First-principles data

optB88-vdW//rev-vdW-DF2 predicts that adsorbed O atom on (CH3)3CN-precovered Mo(321), (CH3)3CN precoverage 3.0 × 10¹⁴ cm⁻² (supercell area of 1.67 nm²) (remark: the same calculation in rev-vdW-DF2 missed its lab check on clean surfaces; the layer has a lower arrangement that the search missed; the search may have missed a lower arrangement of the layer; the clean surface's cell may differ in width) has an adsorption energy difference from the bare surface (positive if weaker) of 0.01 eV.
r2SCAN+rVV10//rev-vdW-DF2 gives N2 adsorbed on the (0001) surface of ruthenium precovered with 1.3 dmpd per nm² (1.59 nm² cell, dmpd: 2,4-dimethylpentadienyl) (remark: the same calculation in rev-vdW-DF2 missed its lab check on clean surfaces; the clean surface's cell may differ in width) an adsorption energy difference from the bare surface (positive if weaker) of -0.01 eV.
rev-vdW-DF2 gives COOH* on Rh(211) at an EtCp precoverage of 1.7 nm⁻² (supercell area of 1.78 nm²) (remark: this method missed its lab check on clean surfaces; the clean surface's cell may differ in width) an adsorption energy difference from the bare surface (positive if weaker) of -0.16 eV.
rev-vdW-DF2 predicts that HCOOH on the hfac-covered Ir(111) surface (1.9 hfac nm⁻²) (1.61 nm² cell, hfac: hexafluoroacetylacetonate) (remark: this method missed its lab check on clean surfaces; the clean surface's cell may differ in width) has an adsorption energy difference from the bare surface (positive if weaker) of -0.01 eV.